1. tetragonal Zr$_3$Ni$_5$ [P4/mmm]: DFT (r2SCAN) Zr 4d partial density of states at the Fermi level per eV per Zr atom 0.58, Ni 3d partial density of states at the Fermi level per eV per Ni atom 0.35
2. orthorhombic TaFeNi [Imma]: DFT (r2SCAN) magnetization M 0.00 μB/atom